{"formula": "rhombohedral ZrSiS4", "sg": "R-3m", "xc": "PBEsol", "DOS within ~0.2 eV of EF [states/eV per atom]": 0.447}
{"formula": "orthorhombic Fe2Co3Ni3 intermetallic", "sg": "Fmmm", "case": "under uniaxial strain of -1.5% in the [010] direction", "xc": "PBEsol", "DOS within ~0.2 eV of EF [states/eV per atom]": 0.855, "spin polarization around the Fermi energy [%]": -58.42, "maximum site-projected spin moment [μB]": 2.646, "energy relative to the unstrained structure [meV per atom]": 1.235, "uniaxial stress σ (positive in tension) [GPa]": -2.245}
{"formula": "TiMoAgCu2", "sg": "I4mm", "xc": "r2SCAN", "DOS within ~0.2 eV of EF [states/eV per atom]": 0.875}
{"formula": "SrCaCu2S4", "sg": "P4/mmm", "xc": "PBEsol", "remark": "doubtful", "DOS within ~0.2 eV of EF [states/eV per atom]": 0.286}
{"formula": "Fe3Co2O5", "sg": "R-3m", "case": "-1.5% uniaxial strain along [0001], other dimensions held", "xc": "PBEsol", "remark": "doubtful", "DOS within ~0.2 eV of EF [states/eV per atom]": 0.842, "spin polarization around the Fermi energy [%]": -78.53}
{"formula": "tetragonal IrNiSi4 (iridium nickel silicide)", "sg": "P4/mmm", "xc": "r2SCAN", "DOS within ~0.2 eV of EF [states/eV per atom]": 0.169}
{"formula": "rhombohedral Ti3VO6 (titanium vanadium oxide)", "sg": "R3", "xc": "PBE", "remark": "doubtful", "DOS within ~0.2 eV of EF [states/eV per atom]": 0.278, "spin polarization around the Fermi energy [%]": -68.36}
{"formula": "tetragonal Co2Mn intermetallic", "sg": "I4/mcm", "xc": "PBEsol", "DOS within ~0.2 eV of EF [states/eV per atom]": 1.064, "spin polarization around the Fermi energy [%]": 8.25, "maximum site-projected spin moment [μB]": 1.225}
{"formula": "orthorhombic Ta2W3 intermetallic", "sg": "Fmmm", "case": "under uniaxial strain of +2% in the [100] direction", "xc": "RPBE", "DOS within ~0.2 eV of EF [states/eV per atom]": 0.584}
{"formula": "tetragonal Co2IrPd2Si5 (cobalt iridium palladium silicide)", "sg": "P4mm", "xc": "LDA", "DOS within ~0.2 eV of EF [states/eV per atom]": 0.576}
{"formula": "tetragonal Pb2SbTaO6", "sg": "P4/mmm", "xc": "PW91", "DOS within ~0.2 eV of EF [states/eV per atom]": 0.179}
{"formula": "orthorhombic Hf2ZrTi2N5 (hafnium zirconium titanium nitride)", "sg": "Imm2", "case": "ε_biax = +3% in the (001) plane, all other strains zero", "xc": "revTPSS", "DOS within ~0.2 eV of EF [states/eV per atom]": 0.382}
{"formula": "hexagonal SnGe (tin germanide)", "sg": "P63/mmc", "xc": "TPSS", "remark": "doubtful: it relaxed to a cell whose proportions differ from the given one's by over 8%", "DOS within ~0.2 eV of EF [states/eV per atom]": 0.516, "average Fermi velocity [10⁵ m/s]": 10.73, "total-energy difference E − E_P2/c [meV per atom]": 52.41}
{"formula": "Ti2PtNiSi4", "sg": "Pm", "xc": "PBE", "DOS within ~0.2 eV of EF [states/eV per atom]": 0.374}
{"formula": "rhombohedral AlInPSb", "sg": "R3m", "case": "ε_biax = +2% in the (0001) plane, all other strains zero", "xc": "LDA", "DOS within ~0.2 eV of EF [states/eV per atom]": 0.059, "average in-plane stress (tensile positive) [GPa]": 2.493}
{"formula": "cubic LiPd2Sn intermetallic", "sg": "Fm-3m", "xc": "r2SCAN", "DOS within ~0.2 eV of EF [states/eV per atom]": 0.380, "average Fermi velocity [10⁵ m/s]": 9.125}
{"formula": "CuAl2", "sg": "I4/mmm", "case": "on the lattice of RuAl2", "xc": "vdW-DF-C09", "DOS within ~0.2 eV of EF [states/eV per atom]": 0.386, "average Fermi velocity [10⁵ m/s]": 10.55}
{"formula": "orthorhombic TiTaC2 (titanium tantalum carbide)", "sg": "Pmmn", "xc": "PBEsol", "DOS within ~0.2 eV of EF [states/eV per atom]": 0.298}
{"formula": "trigonal RhCo intermetallic", "sg": "P3m1", "case": "(0001) in-plane biaxial strain of -1.2%", "xc": "rSCAN", "DOS within ~0.2 eV of EF [states/eV per atom]": 1.171, "average Fermi velocity [10⁵ m/s]": 3.193, "spin polarization around the Fermi energy [%]": -16.98, "maximum site-projected spin moment [μB]": 1.973}
{"formula": "hexagonal FeNbS4 (iron niobium sulfide)", "sg": "P-6m2", "xc": "PBE+D3(BJ)", "DOS within ~0.2 eV of EF [states/eV per atom]": 0.669, "spin polarization around the Fermi energy [%]": -15.54, "maximum site-projected spin moment [μB]": 1.505}
{"formula": "CoCu", "sg": "P-6m2", "case": "+2.25% biaxial strain in the (10-10) plane, other dimensions held", "xc": "PBE", "DOS within ~0.2 eV of EF [states/eV per atom]": 0.872, "average Fermi velocity [10⁵ m/s]": 3.566, "spin polarization around the Fermi energy [%]": -62.97, "maximum site-projected spin moment [μB]": 1.748}
{"formula": "Zn3Ge2", "sg": "P4/mbm", "case": "at 12 GPa", "xc": "PBE", "DOS within ~0.2 eV of EF [states/eV per atom]": 0.343}
{"formula": "rhombohedral Hf2Ta3C5 (hafnium tantalum carbide)", "sg": "R-3m", "case": "at p = 4.5 GPa", "xc": "r2SCAN", "DOS within ~0.2 eV of EF [states/eV per atom]": 0.235}
{"formula": "orthorhombic TiSi (titanium silicide)", "sg": "Cmmm", "case": "ε_biax = +2.4% in the (100) plane, all other strains zero", "xc": "WC", "DOS within ~0.2 eV of EF [states/eV per atom]": 0.593}